| compound | symmetry | theory | remark | result |
|---|---|---|---|---|
| Pm-3m BaZrO3(110) deposited on I4/mcm BaTe2(101) | - | r²SCAN+rVV10 | - | ideal work of separation 1.07 J/m²; d_min (film–substrate) 2.43 Å; interface dipole Δ 0.162 eV |
| I4/m Ta4N5(100) on Fm-3m Cu(100), fit 4 | - | r²SCAN+rVV10 | - | ideal work of separation 2.31 J/m²; d_min (film–substrate) 1.94 Å; contact potential difference Φ(Ta4N5) − Φ(Cu) -1.25 eV |
| I-42d MgGeP2(110)/I-42d CuGaSe2(110) interface | - | r²SCAN+rVV10 with HSE06 band edges | - | valence-band offset (MgGeP2 minus CuGaSe2) -0.364 eV; conduction-band offset (MgGeP2 minus CuGaSe2) 0.358 eV |
| MgF2(110)–Al3Sc(111) interface | - | r²SCAN+rVV10 | - | equilibrium interfacial distance d0 2.10 Å |
| P-6m2 WN(0001) deposited on Pbcm PbO(100) | - | r²SCAN+rVV10 | this method failed a lab check: work of separation | ideal work of separation 1.22 J/m² |
| Fm-3m HfC(100) deposited on I41/amd HfSiO4(110) | - | r²SCAN+rVV10 | this method failed a lab check: work of separation | ideal work of separation 0.625 J/m² |
| Fd-3m C(100) deposited on Fm-3m ZrO2(111), lattice match 3 | - | r²SCAN+rVV10 | - | d_min (film–substrate) 1.28 Å |
| MnSi/Ge(110) stack | - | r²SCAN with HSE06 band edges | - | Schottky barrier height for electrons 0.568 eV; Schottky barrier height for holes 0.0850 eV |
| Fddd InOF(101) on P213 FeSi(110) | - | r²SCAN+rVV10 | - | ideal work of separation 1.69 J/m²; d_min (film–substrate) 1.66 Å; interface dipole Δ 0.132 eV |
| intermetallic Co3InSn2 | P-6m2 | r2SCAN meta-GGA | - | maximum atomic magnetic moment μ_max 1.24 μB; saturation magnetization 0.00 T; magnitude of the spin polarization at the Fermi level 0.00 %; energy change from FM to the most stable non-FM ordering -56 meV per magnetic atom |
| Hf-terminated SrHfO3(010)–Ti(0001) interface | - | r²SCAN+rVV10 with HSE06 band edges | - | Schottky barrier height for electrons 1.64 eV |
| P42/mnm TiO2(101) deposited on Pnma Ca2GeO4(100) | - | r²SCAN+rVV10 | - | ideal work of separation 0.833 J/m²; d_min (film–substrate) 1.94 Å; interface dipole Δ 2.90 eV |
| Al(111)/single-layer MoSSe (Se side down) junction | - | r²SCAN+rVV10 | - | unrelaxed W_sep 0.396 J/m²; monolayer–substrate separation 3.33 Å; contact work function 4.18 eV; change in vacuum level upon adsorption of the 2D material 0.900 eV |
| LaAlO3(10−14)–CuPd(110) interface | - | r²SCAN+rVV10 | - | equilibrium interfacial distance d0 1.80 Å |
| F-43m CdTe(111)B deposited on C2/c VS4(11-1) | - | r²SCAN+rVV10 | - | ideal work of separation 0.257 J/m²; d_min (film–substrate) 2.59 Å; interface dipole Δ 0.575 eV |
| Pnma PtSi(011) deposited on I4/mmm Bi2O2Te(112) | - | r²SCAN+rVV10 | this method failed a lab check: work of separation | ideal work of separation 1.64 J/m² |
| Pnma BaCl2(100) deposited on P42/mnm SnO2(100) | - | r²SCAN+rVV10 | - | ideal work of separation 0.915 J/m²; d_min (film–substrate) 2.53 Å; interface dipole Δ -0.890 eV |
| P4/mmm TiAl(101) on Pm-3m NiAl(110) | - | r²SCAN+rVV10 | - | ideal work of separation 3.28 J/m²; d_min (film–substrate) 2.36 Å; contact potential difference Φ(TiAl) − Φ(NiAl) -0.542 eV |
| P42/mnm MoO2(100) on P2/c ScTaO4(11-1), fit 2 | - | r²SCAN+rVV10 | - | d_min (film–substrate) 1.77 Å; interface dipole Δ 0.764 eV |
| antimonene on In2Se3-up | - | r²SCAN+rVV10 with HSE06 band edges | unreliable, as it has next to no gap | conduction-band offset (antimonene minus In2Se3-up) 1.39 eV |
| Si/Si0.4375Ge0.5625 on Si0.6875Ge0.3125(001) | - | HSE06 + spin-orbit coupling | - | conduction-band offset (Si0.4375Ge0.5625 minus Si) 0.394 eV; valence-band offset (Si minus Si0.4375Ge0.5625) -0.427 eV; computed energy gap of Si 0.918 eV; computed energy gap of Si0.4375Ge0.5625 0.885 eV |
| HfSe2/WSSe vdW heterojunction | - | r²SCAN+rVV10 with HSE06 band edges | this method failed a lab check: barrier for holes | valence-band offset (WSSe minus HfSe2) 0.629 eV |
| P21/c SrBiO3(011) deposited on 4H SiC(0001)A, lattice match 2 | - | r²SCAN+rVV10 | - | ideal work of separation 4.81 J/m²; d_min (film–substrate) 1.62 Å; interface dipole Δ -0.496 eV |
| F-43m CdTe(110)/C2/c CaAl4O7(11-1) interface | - | r²SCAN+rVV10 with HSE06 band edges | - | valence-band offset (CdTe minus CaAl4O7) 1.78 eV; conduction-band offset (CdTe minus CaAl4O7) -2.81 eV |
| Im-3 IrP3(100) deposited on Fd-3m Si(100) | - | r²SCAN+rVV10 | - | ideal work of separation 2.33 J/m²; d_min (film–substrate) 2.28 Å; interface dipole Δ 0.476 eV |
| Pnma GeS(001)/Pbca HfO2(010) interface | - | r²SCAN+rVV10 with HSE06 band edges | - | valence-band offset (GeS minus HfO2) 3.27 eV; conduction-band offset (GeS minus HfO2) -1.05 eV |
| GaS/MoSeTe vdW heterojunction | - | r²SCAN+rVV10 | - | interlayer binding energy 14.5 meV Å⁻²; interlayer distance d 3.76 Å; interface dipole Δ -0.00562 eV |
| F-43m CdSe(100) on Fd-3m ZnGa2O4(100), fit 2 | - | r²SCAN+rVV10 with HSE06 band edges | - | valence-band offset (CdSe minus ZnGa2O4) 2.72 eV; conduction-band offset (CdSe minus ZnGa2O4) -0.309 eV |
| Pm-3m FeCo(110) deposited on Fm-3m Ar(100) | - | r²SCAN+rVV10 | - | d_min (film–substrate) 3.55 Å; interface dipole Δ 0.421 eV |
| Zn0.4375Cd0.5625Se/Hg0.3125Cd0.6875S0.875Se0.125 on Zn0.5Cd0.5Se(001) | - | HSE06 + spin-orbit coupling | - | conduction-band offset (Hg0.3125Cd0.6875S0.875Se0.125 minus Zn0.4375Cd0.5625Se) -0.549 eV; valence-band offset (Zn0.4375Cd0.5625Se minus Hg0.3125Cd0.6875S0.875Se0.125) 0.232 eV; computed energy gap of Zn0.4375Cd0.5625Se 1.68 eV; computed energy gap of Hg0.3125Cd0.6875S0.875Se0.125 1.37 eV |
| Pc Ag2ZnSiS4(010)/I-42d CuInS2(101) interface | - | r²SCAN+rVV10 with HSE06 band edges | - | valence-band offset (Ag2ZnSiS4 minus CuInS2) -1.03 eV; conduction-band offset (Ag2ZnSiS4 minus CuInS2) 0.766 eV |
| F-43m GaAs(110) deposited on Fd-3m La2Zr2O7(110) | - | r²SCAN+rVV10 | - | ideal work of separation 0.800 J/m²; d_min (film–substrate) 1.92 Å; interface dipole Δ 1.84 eV |